Computed values

- monoclinic Au3InSbBi (001) (space group P21/m), 8.8-Å-thick slab: DFT (LDA) density of states within about 0.2 eV of the Fermi level 0.398 states/eV per atom
- CaYSeS (space group R3m), (11-20) surface, 7.9 Å film: r²SCAN+rVV10 density of states within about 0.2 eV of the Fermi level 0.564 states/eV per atom
- IrB, (100)-oriented slab, ~8 Å thick, outermost Ir replaced by Co: DFT (r2SCAN) density of states within about 0.2 eV of the Fermi level 0.474 states/eV per atom, spin polarisation near the Fermi level -16.39 %, largest spin moment on one atom 1.242 μB
- orthorhombic SrCa2Ir (space group Cmcm): DFT (LDA) density of states within about 0.2 eV of the Fermi level 0.565 states/eV per atom
- Co2PtNi2, (110)-oriented slab, ~7 Å thick, indexed on the ordered crystal's axes, outermost Pt replaced by Pd: DFT (r2SCAN) density of states within about 0.2 eV of the Fermi level 1.021 states/eV per atom, spin polarisation near the Fermi level -70.53 %, largest spin moment on one atom 2.086 μB
- tetragonal Zr2AuAg (space group P4/mmm): OFR2 density of states within about 0.2 eV of the Fermi level 1.132 states/eV per atom, mean Fermi velocity 4.350 10⁵ m/s
- In3SbTe2 (space group Immm): DFT-PBEsol density of states within about 0.2 eV of the Fermi level 0.295 states/eV per atom
- tetragonal IrPdZnSn (100) (space group I-4m2), 8.3-Å-thick slab: r²SCAN+SOC (remark: doubtful) density of states within about 0.2 eV of the Fermi level 0.451 states/eV per atom
- MnGaSi (space group I4/mmm), (001) surface, 9.2 Å film: hybrid DFT (HSE06) density of states within about 0.2 eV of the Fermi level 0.266 states/eV per atom
- tetragonal Hf2Ti3CN4 (110) (space group I4mm), 8.7-Å-thick slab: r²SCAN+SOC density of states within about 0.2 eV of the Fermi level 0.338 states/eV per atom
- BaAg, (010)-oriented slab, ~10 Å thick, outermost Ag replaced by Au: DFT (r2SCAN) density of states within about 0.2 eV of the Fermi level 0.664 states/eV per atom
- trigonal Sc3GeS2 (11-20) (space group P-3m1), 3.7-Å-thick slab: DFT (LDA) density of states within about 0.2 eV of the Fermi level 0.525 states/eV per atom
- tetragonal Mg2Y3Sc (101) (space group P4/mmm), 7.0-Å-thick slab: DFT (r2SCAN) density of states within about 0.2 eV of the Fermi level 1.476 states/eV per atom
- monoclinic Ta3NbC (110) (space group C2/m), 6.3-Å-thick slab: HSE12s density of states within about 0.2 eV of the Fermi level 0.623 states/eV per atom
- tetragonal Sr4Mg3 (110) (space group I4/mmm), 8.6-Å-thick slab: DFT (r2SCAN) density of states within about 0.2 eV of the Fermi level 0.895 states/eV per atom
- PtSbSe (space group P3m1), (11-20) surface, 7.8 Å film: DFT-PBEsol density of states within about 0.2 eV of the Fermi level 0.326 states/eV per atom
- cubic TiNbMo2 (space group Fm-3m): MS-PBEl density of states within about 0.2 eV of the Fermi level 1.152 states/eV per atom, mean Fermi velocity 4.941 10⁵ m/s
- tetragonal FeIr2Rh (100) (space group I4/mmm), 5.7-Å-thick slab: r²SCAN+rVV10 density of states within about 0.2 eV of the Fermi level 1.115 states/eV per atom, spin polarisation near the Fermi level -15.94 %, largest spin moment on one atom 3.391 μB
- cubic MgFeRhPt (110) (space group F-43m), 4.3-Å-thick slab: DFT (r2SCAN) density of states within about 0.2 eV of the Fermi level 0.557 states/eV per atom, spin polarisation near the Fermi level -46.73 %, largest spin moment on one atom 3.460 μB
- triclinic V3W3Mo (001) (space group P-1), 12.1-Å-thick slab: DFT (LDA) density of states within about 0.2 eV of the Fermi level 0.833 states/eV per atom
- TiSnTaS6 (space group Cm), sheet, 2 layers: rev-vdW-DF2 density of states within about 0.2 eV of the Fermi level 0.296 states/eV per atom
- tetragonal TiVAl2 (110) (space group P4/mmm), 5.8-Å-thick slab: DFT (r2SCAN) (remark: doubtful) density of states within about 0.2 eV of the Fermi level 0.478 states/eV per atom, spin polarisation near the Fermi level -31.63 %, largest spin moment on one atom 1.935 μB
- rhombohedral Sc4Ir2Rh (0001) (space group R-3m), 14.6-Å-thick slab: optB88-vdW density of states within about 0.2 eV of the Fermi level 0.522 states/eV per atom
- trigonal MgY2S3 (10-10) (space group P-3m1), 9.8-Å-thick slab: hybrid DFT (HSE06) (remark: doubtful) density of states within about 0.2 eV of the Fermi level 0.364 states/eV per atom